Calculated properties

Calculations on N<sub>2</sub>O(ads) → NO(ads) + N(ads) on Mo(110) at a CO precoverage of 10.7 nm⁻² (1.12 nm² surface supercell) with optB88-vdW//rev-vdW-DF2 (remark: the same calculation in rev-vdW-DF2 missed its lab check on clean surfaces' barriers; the barrier may be too high, as the path starts above the reactants' lowest state) yield an activation barrier for the back reaction starting from separately adsorbed products of 1.93 eV.